Simulation summary

crystal & symmetry & case & functional & remark & result \\
\hline
structurally distorted (100)-oriented cubic TaN with a bare surface & - & intact adsorbed NH3, coverage 0.65 per nm² & r2SCAN on r2SCAN+rVV10 geometries & the thin slab distorts; the surface is metastable, as it has a lower form & adsorbate-modified work function 2.84 eV \\
zinc-blende GaP & No. 216 & point defect F_P & hybrid DFT (HSE06) & a charge may not be stable & E(0/2−) - E_VBM 1.97 eV; E_CBM - E(0/2−) 0.29 eV \\
adsorbed N₂O on the Si₀.₅Ge₀.₅(100)-2×1 surface with singly Cl-terminated dimers (one Cl per dimer atom) & - & coverage 0.82 per nm², reacted: split into N2 (unbound) and O (on Si), 1 N-O bond opened & RPBE-D3//r2SCAN+rVV10 & not checked against measurements; one random arrangement of the alloy; other products may be lower & energy change on reactive adsorption of the gas-phase molecule (negative if exothermic) -3.65 eV \\
IrSi & No. 62 & vacancy-mediated migration of molybdenum, on Ir's site, paired with a vacancy of Ir, axes b < a < c & PBEsol on r2SCAN geometries & not checked against measurements; an upper bound; activation energies built on it missed their lab check & migration energy along [010] 2.98 eV; upper bound on the migration barrier within the (100) plane 3.26 eV; upper bound on the 3D migration barrier 3.38 eV; highest transition-state energy among the impurity hops, referenced to the ground-state impurity–vacancy complex 2.98 eV \\
an O vacancy with added 2 H near the interface of amorphous La2O3 on amorphous SiO2 & - & 0.5 Å into the amorphous La2O3 from interface 1 & TASK & one site in one model; a metastable level in HSE06; includes a wider rearrangement of the stack; the same calculation in HSE06 missed its lab check & (+2/+1) charge transition level above the a-La₂O₃ VBM 4.41 eV \\
PtSSe on PtSe₂ with the S plane at the interface (S-Pt-Se upward), AbC AbC stacking & - & sites lettered from the bottom, anions in capitals, strained to a common lattice & r2SCAN+rVV10 & not checked against measurements & highest valence-band energy minus the top-side vacuum energy, at 0.21 of the way from the Γ point to the K point -4.972 eV; proportion of the valence-band-edge state localised in layer 1 from the bottom 60 %; proportion of the valence-band-edge state localised in layer 2 from the bottom 40 %; EC − E_vac (vacuum above, CBM at k = Γ + 0.52(M − Γ)) -4.311 eV; wavefunction weight on layer 1 from the bottom at the conduction band edge Ec 31 %; wavefunction weight on layer 2 from the bottom at the conduction band edge Ec 69 % \\
B on Si's site near the interface of nitrided SiO2 on the polar faces of 4H-SiC & - & 3.7 Å into the 4H-SiC from interface 1, the Si face, (0001), of 4H-SiC against nitrided SiO2 & HISS & one site in one model; shallow levels aren't counted & stable charge state in the p-type limit (EF at the top of the 4H-SiC valence band) 0.00 e; most stable charge state when EF lies at the CBM of 4H-SiC -1 e \\
planar-constrained hexagonal h-ZnS with 16.7% of the cations replaced by Cd & - & stress-free, one quasi-random Zn40Cd8S48 cell & HSE06 on r2SCAN+rVV10 geometries & not checked against measurements & relative energy with respect to the wurtzite phase 312.4 meV per formula unit \\
fluorinated monoclinic HfO2(-111), with 18.3 F per nm² & - & surface F atom (bonded to 2 Hf; 3.1 Å below the adsorbate-free surface's top heavy atom) beside intact adsorbed SiMe3(OMe), coverage 0.76 per nm² & HSE06 ΔSCF on r2SCAN+rVV10 geometries & its lab check passed, but had no case like this; the surface is metastable, as it has a lower form; a bond of the surface opens & F 1s binding energy (referenced to the vacuum level of the adsorbate-free surface, calibrated to one measured line) 693.44 eV \\
ordered AlSb₀.₇₅As₀.₂₅ & No. 215 & point defect Taᵢ, an ordered alloy, with the pure elements as reservoirs & rev-vdW-DF2 with HSE06 band edges & a lower state may be missing; not checked against measurements & defect formation energy E^f for a mid-gap Fermi level 3.05 eV; favored charge state for the Fermi level at the gap center 1 e \\
InP & F-43m & P vacancy at the perfect screw dislocation, Burgers vector 1/2⟨110⟩, line along ⟨110⟩, core structure: glide set, reconstructed with a double period, one defect per 16.7 Å of line & HSE06 on r2SCAN geometries & the same calculation in r2SCAN missed its lab check in Si; may include the metastable core's own relaxation & defect–dislocation interaction energy at defect charge q = +1, with attraction counted as positive 1.61 eV; defect–dislocation interaction energy at defect charge q = -1, with attraction counted as positive 1.88 eV \\
amorphous InGaZnO_x (In/Ga/Zn molar ratio 2/1/2) & - & Ga atom (bonded to 4 O; 3.94 Å from the defect) at an O vacancy (charge +2; the missing O was bonded to 2 In and 1 Zn; nearest metals In at 2.2 Å, In at 2.3 Å, Zn at 2.5 Å, Zn at 2.9 Å and Ga at 3.5 Å) & LAK on r2SCAN geometries & such values missed their lab check; a learned potential made the glass & gallium-71 quadrupolar coupling C_Q -17.7 MHz \\
interstitial O defect in the near-interface region of an amorphous SiO₂/monolayer MoS₂ stack & - & 0.2 Å into the monolayer MoS2 from interface 1, bonded to 1 S at charge 0, bonded to 1 S at charge -2 & HSE06+D3(BJ) & one site in one model; one charge is only metastable; includes a wider rearrangement of the stack; not converged with the cell's size; a charge may be bound only by the small cell; this method missed its lab check & frozen-geometry -2 → -1 transition level above the valence-band top of monolayer MoS₂ 2.16 eV; Franck-Condon relaxation energy in charge state -1 after the vertical transition from -2 0.23 eV; offset ΔQ of the potential energy minima in the configuration coordinate diagram, -1/-2 2.8 amu^½ Å \\
β-Si3N4(0001) with 6.0 NH2 and 6.0 NH per nm² & - & band of the umbrella of CH3 bonded to C (one mode per cell) at the reacting site after the step N-H* + Si(nPr)(OMe)3 → N-Si(nPr)(OMe)2* + MeOH, 1.5 nm² cell & rev-vdW-DF2 & not checked against measurements; the product may have lower forms & out-of-plane IR intensity per cell 1.2 km/mol \\
OsAl & No. 221 & vacancy-mediated migration of antimony, on Os's site, paired with a vacancy of Os & optB86b-vdW on r2SCAN geometries & not checked against measurements & solute–vacancy binding enthalpy at 0 K (positive when the pair is bound) 0.28 eV \\
Si₂CN₄ & No. 41 & point defect Cr_C & DD-RSH-CAM & less sure for a partly filled d or f shell; this method missed its lab check & E(2+/+) - E_VBM 1.24 eV; E_CBM - E(2+/+) 6.21 eV; E(+/0) - E_VBM 2.57 eV; E_CBM - E(+/0) 4.88 eV; E(0/−) - E_VBM 3.94 eV; E_CBM - E(0/−) 3.52 eV \\
excess oxygen atom in a-W₆₄B₂₀N₁₆ & - & in one cell, at the highest saddle of the easiest endless path, with nearby atoms W 1.97, W 2.02, W 2.05, W 2.36 Å away & DFT (r2SCAN) & a learned potential made the glass & q_Bader(O) -1.23 e; approx. partial volume V_O 15.4 Å^3; max. displacement u_max of the host atoms (reached by B) 0.72 Å \\
the reaction AlH(CH3)2* → AlH(CH3)* + CH3* on Al-terminated NiAl(100) & - & - & harmonic transition-state theory on rev-vdW-DF2 & this method missed its lab check on barriers; the saddle has no imaginary mode on a rigid slab & base-10 logarithm of the forward reaction rate constant in s⁻¹ at 200 °C 12.6; base-10 logarithm of the forward reaction rate constant in s⁻¹ at 300 °C 12.6; base-10 logarithm of the forward reaction rate constant in s⁻¹ at 400 °C 12.6; lg(k_rev/s⁻¹) at 300 °C, site-normalised, unit coverages 6.0; log10 of the reactive sticking probability at 300 °C 0.0 \\
reaction 2 Ni(PF3)4(g) + 3 Al(C2H5)3(g) → Ni2Al3(s) + 8 PF3(g) + 9 C2H4(g) + 9/2 H2(g) & - & - & RPBE//rev-vdW-DF2 & this method missed its lab check, putting depositions too far uphill & electronic energy of reaction 6.87 eV; ΔG_rxn (200 °C, each gas at 1 bar) -5.80 eV; ΔG_rxn (300 °C, each gas at 1 bar) -8.07 eV; ΔG_rxn (400 °C, each gas at 1 bar) -10.31 eV \\
reaction Rh(CH2CHCHCH2)(Cp)* + O* → Rh(Cp)* + CH2CHCH(CH2)O* on Rh(100) & - & - & RPBE//rev-vdW-DF2 & an adsorbate's ring lies on the surface, and has nearly left its metal; the saddle is only one stage's, and another may be higher; a lower path, on which other bonds change too, may exist; DFT didn't follow the whole path & ETS − EIS, with the reactants adsorbed separately as the initial state 2.24 eV \\
diamond-cubic Ge & Fd-3m & Pt on Ge's site, at the measured lattice, charge -1, spin 1/2, about Cs symmetry, nucleus: Pt with 4 Ge at 2.37 to 2.39 Å, part of the defect and with the most spin & DD-PBE0 on HSE06 geometries & transition-metal guests' couplings missed their lab check; sensitive to the k-mesh; rough, as it's sensitive to the k-mesh; the orbital term is left out, and may be large & axial component (A∥ − A_iso)/2 of the ¹⁹⁵Pt hyperfine tensor 181 MHz \\
Rh₂Si & No. 62 & Co2Si-type structure, axes b < a < c, in shear on (101) along [010], other stresses relaxed & RPBE & the same calculation in r2SCAN missed its lab check & theoretical shear strength at the first true-stress peak 9.43 GPa \\
Si(111):OH (1 ML OH on the top Si atoms) after substitution of 5.2 OH nm⁻² by F & - & removal of one surface atom as SiF2(g), 1.15 nm² cell & HSE06//r2SCAN+rVV10 & not checked against measurements; an upper bound & minimum removal energy over the sites sampled, any ligands coming from the surface 5.17 eV \\
β2(2×4) reconstruction of otherwise bare GaAs(001) & - & reaction SiH3* → SiH2* + H* (decomposition of an adsorbed fragment; the group's H moves to a surface As atom that is three or more bonds from its site, and its Si atom bonds to a surface Ga atom that is two bonds from its site) at a threefold atom at the trench's edge and the dimer atom that it bears (Ga-SiH3 and As-H), 2.55 nm² cell & transition-state theory on r2SCAN+rVV10 & this method missed its lab check on barriers & log₁₀ of the first-order rate constant for barrier crossing at 400 °C, in s⁻¹ -0.1; log₁₀ of the first-order rate constant for barrier crossing at 550 °C, in s⁻¹ 2.1; log₁₀ of the first-order rate constant for barrier crossing at 700 °C, in s⁻¹ 3.7 \\